At the GGA-PBEsol level, ordered Cd0.4Hg0.4Zn0.2Se in Imm2 shows a lowest q = 0 optical phonon frequency ν_opt (minus sign if imaginary) of 19.37 cm^-1, a lattice thermal conductivity at 300 K, averaged over x, y and z of 1.263 W m-1 K-1 and an isotopically pure lattice thermal conductivity κ_pure at 300 K, averaged over x, y and z of 1.272 W m-1 K-1.

According to GGA-PBEsol, ordered BaSe0.8Te0.2 in Immm has a lowest q = 0 optical phonon frequency ν_opt (minus sign if imaginary) of 44.39 cm^-1, an average ε_∞ of 5.679, a lattice thermal conductivity at 300 K, averaged over x, y and z of 4.101 W m-1 K-1, an isotopically pure lattice thermal conductivity κ_pure at 300 K, averaged over x, y and z of 4.157 W m-1 K-1 and a n_avg (long-wavelength limit, mean over directions) of 2.383.

According to HSE, CoMnF6 in R-3 (remark: not the ground state) has a lowest q = 0 optical phonon frequency ν_opt (minus sign if imaginary) of 96.15 cm^-1.

At the GGA-PBEsol level, AuAgPt2 in P2/m ((001) in-plane biaxial strain of +2%) shows a lowest q = 0 optical phonon frequency ν_opt (minus sign if imaginary) of 74.76 cm^-1.

According to PET-OMat-S (machine-learned potential), ordered BeSn0.5Si0.5As2 in I-4 ((110) in-plane biaxial strain of -1.6%) has a lowest q = 0 optical phonon frequency ν_opt (minus sign if imaginary) of 92.27 cm^-1.

At the LDA+SOC level, β-Sn in I41/amd (+1% strain along the [001] axis, no transverse cell relaxation) shows a lowest q = 0 optical phonon frequency ν_opt (minus sign if imaginary) of 46.76 cm^-1.

According to PET-MAD-S 1.6 (machine-learned potential), In2WZr3C2 in P3m1 has a lowest q = 0 optical phonon frequency ν_opt (minus sign if imaginary) of 56.41 cm^-1.

According to GGA-PBEsol, Y2S2Se in Immm has a lowest q = 0 optical phonon frequency ν_opt (minus sign if imaginary) of 57.55 cm^-1, an average ε_∞ of 6.567, a lattice thermal conductivity at 300 K, averaged over x, y and z of 7.276 W m-1 K-1, an isotopically pure lattice thermal conductivity κ_pure at 300 K, averaged over x, y and z of 7.335 W m-1 K-1 and a n_avg (long-wavelength limit, mean over directions) of 2.562.

At the GGA-PBEsol level, SnO2 in C2/m shows a lowest q = 0 optical phonon frequency ν_opt (minus sign if imaginary) of 84.14 cm^-1.

According to rVV10, YTeBr in Pmmn (+2% biaxial strain in the (001) plane) has a lowest q = 0 optical phonon frequency ν_opt (minus sign if imaginary) of 47.40 cm^-1.

According to GGA-PBEsol, Ru2Zn3Y in Cmmm has a lowest q = 0 optical phonon frequency ν_opt (minus sign if imaginary) of 32.87 cm^-1.

At the PET-OMAD-S+D3(BJ) (machine-learned potential) level, CuBa4LiC2O10 in I-42m (+1.5% uniaxial strain parallel to [100]) shows a lowest q = 0 optical phonon frequency ν_opt (minus sign if imaginary) of 68.98 cm^-1.

According to PET-MAD-S 1.6 (machine-learned potential), WMo8 in I4/mmm (+3.6% biaxial strain in the (100) plane) has a lowest q = 0 optical phonon frequency ν_opt (minus sign if imaginary) of 94.02 cm^-1.

According to r²SCAN+D3(BJ), H2AlCl5 in P1 has a lowest q = 0 optical phonon frequency ν_opt (minus sign if imaginary) of 46.14 cm^-1.

At the HSE06+D3 level, N in P63/mmc (+3% uniaxial strain parallel to [11-20]) shows a lowest q = 0 optical phonon frequency ν_opt (minus sign if imaginary) of -45.92 cm^-1.

According to GGA-PBEsol, BeMgGe2P4 in I-4 ((110) in-plane biaxial strain of -1%) has a lowest q = 0 optical phonon frequency ν_opt (minus sign if imaginary) of 105.8 cm^-1.

At the HSE level, D03 GaFe3 in Fm-3m shows a lowest q = 0 optical phonon frequency ν_opt (minus sign if imaginary) of 150.0 cm^-1.

At the HSEsol level, AlCuRh2 in Fm-3m shows a lowest q = 0 optical phonon frequency ν_opt (minus sign if imaginary) of 199.3 cm^-1.

According to GGA-PBEsol, Cs4Sr4AsPBi2 in I4mm has a lowest q = 0 optical phonon frequency ν_opt (minus sign if imaginary) of 18.14 cm^-1.

At the GGA-PBEsol level, WCs2OCl5 in I4mm shows a lowest q = 0 optical phonon frequency ν_opt (minus sign if imaginary) of 24.70 cm^-1.

According to Hartree-Fock+SOC, AlLiI4 in I-4 ((100) in-plane biaxial strain of -1%) has a lowest q = 0 optical phonon frequency ν_opt (minus sign if imaginary) of 23.72 cm^-1.

At the GGA-PBEsol level, ordered Cd0.5Zn0.5S0.25Te0.75 in P3m1 shows a lowest q = 0 optical phonon frequency ν_opt (minus sign if imaginary) of 22.93 cm^-1.

According to r²SCAN, VGaF6 in R-3 (+2.25% biaxial strain in the (0001) plane, other dimensions held) has a lowest q = 0 optical phonon frequency ν_opt (minus sign if imaginary) of 115.0 cm^-1.

According to GGA-PBEsol, ZnNa2SiS4 in I-4 (at the lattice parameters of Na2ZnSiSe4) has a lowest q = 0 optical phonon frequency ν_opt (minus sign if imaginary) of 23.54 cm^-1, an average ε_∞ of 4.416, a n_avg (long-wavelength limit, mean over directions) of 2.101 and a Δn (n_e − n_o) of -0.015.

At the r²SCAN level, ordered Sn0.125Ge0.125Si0.75 in Pmm2 (pressure: 1 GPa) shows a lowest q = 0 optical phonon frequency ν_opt (minus sign if imaginary) of 76.46 cm^-1.

According to GGA-PBEsol, Sc2B3N5 in I-4m2 (pressure: 2 GPa) has a lowest q = 0 optical phonon frequency ν_opt (minus sign if imaginary) of -158.6 cm^-1.

At the r²SCAN level, InLa7 in Fm-3m (+4.5% strain along the [110] axis, no transverse cell relaxation) shows a lowest q = 0 optical phonon frequency ν_opt (minus sign if imaginary) of -33.65 cm^-1.

According to CHGNet 0.3.0 (machine-learned potential), LiRuF6 in P312 (+1% biaxial strain in the (11-20) plane) has a lowest q = 0 optical phonon frequency ν_opt (minus sign if imaginary) of 67.71 cm^-1.

According to r²SCAN, ordered Ga0.75Al0.25As0.25Sb0.75 in Cm has a lowest q = 0 optical phonon frequency ν_opt (minus sign if imaginary) of 50.99 cm^-1.

According to HISS, InLuSe2 in R3m ((0001) in-plane biaxial strain of -1%) has a lowest q = 0 optical phonon frequency ν_opt (minus sign if imaginary) of 38.75 cm^-1.

At the r²SCAN level, Be4CdS2Se3 in Imm2 (-1.5% uniaxial strain parallel to [010]) shows a lowest q = 0 optical phonon frequency ν_opt (minus sign if imaginary) of 49.17 cm^-1, an average ε_∞ of 5.643 and a n_avg (long-wavelength limit, mean over directions) of 2.376.

At the WC level, TiHf2Hg in P4/mmm shows a lowest q = 0 optical phonon frequency ν_opt (minus sign if imaginary) of 82.69 cm^-1.